Simulation summary

r2SCAN+rVV10 run on polar orthorhombic (Pca21) ZrO2 with Sb on 6.25% of the cation sites and compensating vacancies on 1.56% of the O sites, stress-free, one quasi-random Zr30Sb2O63 cell, single domain, axis 1 the long one and 3 along the polarization as counted from fluorite (remark: not checked against measurements) finished: piezoelectric tensor element e33 = -1.37 C m⁻², piezoelectric tensor element e31 = -1.58 C m⁻², piezoelectric tensor element e32 = -1.67 C m⁻², piezoelectric tensor element e15 = -0.28 C m⁻², piezoelectric tensor element e24 = 0.69 C m⁻²
r2SCAN+rVV10 run on polar orthorhombic (Pca21) Hf0.5Zr0.5O2 with Gd on 18.8% of the cation sites and compensating vacancies on 4.69% of the O sites, stress-free, one quasi-random Hf13Zr13Gd6O61 cell, single domain, axis 1 the long one and 3 along the polarization as counted from fluorite (remark: not checked against measurements; the polar phase is strongly distorted; a more distorted form of the stress-free polar phase is lower) finished: piezoelectric tensor element e33 = -0.41 C m⁻², piezoelectric tensor element e31 = 0.65 C m⁻², piezoelectric tensor element e32 = -0.38 C m⁻², piezoelectric tensor element e15 = 0.12 C m⁻², piezoelectric tensor element e24 = 0.60 C m⁻²
DFT (PBEsol) run on polar orthorhombic (Pca21) HfO2 with Be on 3.12% of the cation sites and compensating vacancies on 1.56% of the O sites, (111) film at +2% biaxial strain, one quasi-random Hf31BeO63 cell, single domain, axis 1 the long one and 3 along the polarization as counted from fluorite (remark: not checked against measurements) finished: piezoelectric tensor element e33 = -1.63 C m⁻², piezoelectric tensor element e31 = -2.30 C m⁻², piezoelectric tensor element e32 = -1.57 C m⁻², piezoelectric tensor element e15 = -0.25 C m⁻², piezoelectric tensor element e24 = 0.63 C m⁻²
r2SCAN+rVV10 run on wurtzite Ga0.75Sc0.25N doped with 50% Al on the cation sites, stress-free, one quasi-random Al24Sc12Ga12N48 cell, single domain (remark: not checked against measurements) finished: piezoelectric tensor element e33 = 2.00 C m⁻², piezoelectric tensor element e31 = -0.65 C m⁻², piezoelectric tensor element e15 = -0.27 C m⁻², substrate-clamped piezoelectric coefficient (e31,f) = -1.62 C m⁻²
DFT (PBEsol) run on wurtzite AlN doped with 33.3% Gd on the cation sites, stress-free, one quasi-random Al32Gd16N48 cell, single domain (remark: not checked against measurements) finished: piezoelectric tensor element e33 = 1.93 C m⁻², piezoelectric tensor element e31 = -0.77 C m⁻², piezoelectric tensor element e15 = -0.45 C m⁻², substrate-clamped piezoelectric coefficient (e31,f) = -1.80 C m⁻²
r2SCAN+rVV10 run on polar orthorhombic (Pca21) Hf0.5Zr0.5O2 with Ti on 25% of the cation sites, stress-free, one quasi-random Hf12Zr12Ti8O64 cell, single domain, axis 1 the long one and 3 along the polarization as counted from fluorite (remark: not checked against measurements) finished: piezoelectric tensor element e33 = -2.65 C m⁻², piezoelectric tensor element e31 = -5.00 C m⁻², piezoelectric tensor element e32 = -3.22 C m⁻², piezoelectric tensor element e15 = -1.02 C m⁻², piezoelectric tensor element e24 = 0.71 C m⁻²
DFT (PBEsol) run on polar orthorhombic (Pca21) Hf0.5Zr0.5O2 with Sc on 12.5% of the cation sites and compensating vacancies on 3.12% of the O sites, (111) film at +2% biaxial strain, one quasi-random Hf14Zr14Sc4O62 cell, single domain, axis 1 the long one and 3 along the polarization as counted from fluorite (remark: not checked against measurements; the polar phase is strongly distorted; functionals disagree widely) finished: piezoelectric tensor element e33 = -0.55 C m⁻²
DFT-LDA run on polar orthorhombic (Pca21) ZrO2 with Ba on 3.12% of the cation sites and compensating vacancies on 1.56% of the O sites, (111) film at -3% biaxial strain, one quasi-random Zr31BaO63 cell, single domain, axis 1 the long one and 3 along the polarization as counted from fluorite (remark: not checked against measurements) finished: piezoelectric tensor element e33 = -3.26 C m⁻², piezoelectric tensor element e31 = -0.99 C m⁻², piezoelectric tensor element e32 = -2.45 C m⁻², piezoelectric tensor element e15 = -0.09 C m⁻², piezoelectric tensor element e24 = 0.74 C m⁻²
DFT (PBEsol) run on wurtzite AlN doped with 16.7% La on the cation sites, (0001) film at -1% biaxial strain, one quasi-random Al40La8N48 cell, single domain (remark: not checked against measurements) finished: piezoelectric tensor element e33 = 1.16 C m⁻², piezoelectric tensor element e31 = -0.68 C m⁻², piezoelectric tensor element e15 = -0.67 C m⁻², substrate-clamped piezoelectric coefficient (e31,f) = -1.10 C m⁻²
HSE06 hybrid DFT run on wurtzite ZnO alloyed with Na and Al at 4.17% and 4.17% of the cation sites, respectively, stress-free, one quasi-random Zn44Na2Al2O48 cell, single domain (remark: not checked against measurements) finished: piezoelectric tensor element e33 = 1.14 C m⁻², piezoelectric tensor element e31 = -0.54 C m⁻², piezoelectric tensor element e15 = -0.42 C m⁻², substrate-clamped piezoelectric coefficient (e31,f) = -1.08 C m⁻²
HSE06 hybrid DFT run on wurtzite AlN alloyed with Ca and Hf at 25% and 25% of the cation sites, respectively, stress-free, one quasi-random Al24Ca12Hf12N48 cell, single domain (remark: not checked against measurements) finished: piezoelectric tensor element e33 = 2.57 C m⁻², piezoelectric tensor element e31 = -0.59 C m⁻², piezoelectric tensor element e15 = -0.26 C m⁻², substrate-clamped piezoelectric coefficient (e31,f) = -2.47 C m⁻²
r2SCAN meta-GGA run on hexagonal wurtzite AlN with a cation-site Zn fraction of 2.08% and an anion-site O fraction of 2.08%, stress-free, one quasi-random Al47ZnN47O cell, single domain (remark: not checked against measurements) finished: piezoelectric tensor element e33 = 1.45 C m⁻², piezoelectric tensor element e31 = -0.56 C m⁻², piezoelectric tensor element e15 = -0.30 C m⁻², substrate-clamped piezoelectric coefficient (e31,f) = -0.96 C m⁻²
r2SCAN+rVV10 run on polar orthorhombic (Pca21) ZrO2 with Ca on 3.12% of the cation sites and compensating vacancies on 1.56% of the O sites, (111) film at +1% biaxial strain, one quasi-random Zr31CaO63 cell, single domain, axis 1 the long one and 3 along the polarization as counted from fluorite (remark: not checked against measurements) finished: piezoelectric tensor element e33 = -1.35 C m⁻², piezoelectric tensor element e31 = -1.58 C m⁻², piezoelectric tensor element e32 = -1.87 C m⁻², piezoelectric tensor element e15 = -0.26 C m⁻², piezoelectric tensor element e24 = 0.71 C m⁻²
DFT-LDA run on polar orthorhombic (Pca21) Hf0.5Zr0.5O2 with Gd on 6.25% of the cation sites and compensating vacancies on 1.56% of the O sites, (001) film at -1% biaxial strain, one quasi-random Hf15Zr15Gd2O63 cell, single domain, axis 1 the long one and 3 along the polarization as counted from fluorite (remark: not checked against measurements) finished: piezoelectric tensor element e33 = -1.39 C m⁻², piezoelectric tensor element e31 = -0.64 C m⁻², piezoelectric tensor element e32 = -1.56 C m⁻², piezoelectric tensor element e15 = -0.01 C m⁻², piezoelectric tensor element e24 = 0.80 C m⁻²
r2SCAN meta-GGA run on Si-substituted Pca2₁ ZrO2, 6.25% of cation sites, (001) film at -3% biaxial strain, one quasi-random Zr30Si2O64 cell, single domain, axis 1 the long one and 3 along the polarization as counted from fluorite (remark: not checked against measurements; functionals disagree widely) finished: piezoelectric tensor element e33 = 0.32 C m⁻²
DFT (PBEsol) run on wurtzite AlN alloyed with Mg and V at 33.3% and 16.7% of the cation sites, respectively, stress-free, one quasi-random Al24Mg16V8N48 cell, single domain (remark: not checked against measurements; the gap is narrow, which makes responses unsure; functionals disagree widely) finished: piezoelectric tensor element e33 = 2.50 C m⁻²
HSE06 hybrid DFT run on polar orthorhombic (Pca21) ZrO2 with Ga on 6.25% of the cation sites and Nb on 6.25% of the cation sites, stress-free, one quasi-random Zr28Ga2Nb2O64 cell, single domain, axis 1 the long one and 3 along the polarization as counted from fluorite (remark: not checked against measurements) finished: piezoelectric tensor element e33 = -1.77 C m⁻², piezoelectric tensor element e31 = -3.08 C m⁻², piezoelectric tensor element e32 = -2.24 C m⁻², piezoelectric tensor element e15 = -0.51 C m⁻², piezoelectric tensor element e24 = 0.79 C m⁻²
r2SCAN meta-GGA run on wurtzite-type AlN containing O at 6.25% of anion sites and charge-balancing cation vacancies at 2.08% of cation sites, (0001) film at +1% biaxial strain, Al47N45O3 cell, single domain (remark: not checked against measurements) finished: piezoelectric tensor element e33 = 1.62 C m⁻², piezoelectric tensor element e31 = -0.58 C m⁻², piezoelectric tensor element e15 = -0.24 C m⁻², substrate-clamped piezoelectric coefficient (e31,f) = -1.07 C m⁻²
r2SCAN meta-GGA run on N-doped Pca2₁ HfO2 with N substituting on 3.12% of the anion sublattice and compensating O vacancies on 1.56% of O sites, stress-free, Hf32O61N2 cell, single domain, axis 1 the long one and 3 along the polarization as counted from fluorite (remark: not checked against measurements) finished: piezoelectric tensor element e33 = -0.98 C m⁻², piezoelectric tensor element e31 = -1.56 C m⁻², piezoelectric tensor element e32 = -1.28 C m⁻², piezoelectric tensor element e15 = -0.22 C m⁻², piezoelectric tensor element e24 = 0.61 C m⁻²
r2SCAN+rVV10 run on polar orthorhombic (Pca21) HfO2 with La on 6.25% of the cation sites, Ce on 3.12% of the cation sites and compensating vacancies on 1.56% of the O sites, stress-free, one quasi-random Hf29La2CeO63 cell, single domain, axis 1 the long one and 3 along the polarization as counted from fluorite (remark: not checked against measurements) finished: piezoelectric tensor element e33 = -1.50 C m⁻², piezoelectric tensor element e31 = -1.37 C m⁻², piezoelectric tensor element e32 = -1.38 C m⁻², piezoelectric tensor element e15 = -0.21 C m⁻², piezoelectric tensor element e24 = 0.61 C m⁻²
HSE06 hybrid DFT run on wurtzite Ga0.75Sc0.25N doped with 8.33% In on the cation sites, stress-free, one quasi-random Ga32Sc12In4N48 cell, single domain (remark: not checked against measurements) finished: piezoelectric tensor element e33 = 1.46 C m⁻², piezoelectric tensor element e31 = -0.50 C m⁻², piezoelectric tensor element e15 = -0.27 C m⁻², substrate-clamped piezoelectric coefficient (e31,f) = -1.14 C m⁻²
r2SCAN+rVV10 run on polar orthorhombic (Pca21) ZrO2 with La on 12.5% of the cation sites and compensating vacancies on 3.12% of the O sites, (111) film at 0% biaxial strain, one quasi-random Zr28La4O62 cell, single domain, axis 1 the long one and 3 along the polarization as counted from fluorite (remark: not checked against measurements; the polar phase is strongly distorted) finished: piezoelectric tensor element e33 = -0.44 C m⁻², piezoelectric tensor element e31 = -0.18 C m⁻², piezoelectric tensor element e32 = -0.67 C m⁻², piezoelectric tensor element e15 = 0.15 C m⁻², piezoelectric tensor element e24 = 0.72 C m⁻²
r2SCAN meta-GGA run on polar orthorhombic (Pca21) ZrO2 with In on 3.12% of the cation sites and Nb on 3.12% of the cation sites, stress-free, one quasi-random Zr30InNbO64 cell, single domain, axis 1 the long one and 3 along the polarization as counted from fluorite (remark: not checked against measurements) finished: piezoelectric tensor element e33 = -1.54 C m⁻², piezoelectric tensor element e31 = -2.25 C m⁻², piezoelectric tensor element e32 = -1.97 C m⁻², piezoelectric tensor element e15 = -0.34 C m⁻², piezoelectric tensor element e24 = 0.74 C m⁻²
r2SCAN+rVV10 run on orthorhombic Pca21 HfO2 in which Al atoms clustered next to one another take 12.5% of the metal sites and 3.12% of the O atoms are removed to balance the charge, stress-free, Hf28Al4O62 cell, single domain, axis 1 the long one and 3 along the polarization as counted from fluorite (remark: not checked against measurements) finished: piezoelectric tensor element e33 = -1.50 C m⁻², piezoelectric tensor element e31 = -1.48 C m⁻², piezoelectric tensor element e32 = -1.10 C m⁻², piezoelectric tensor element e15 = -0.24 C m⁻², piezoelectric tensor element e24 = 0.46 C m⁻²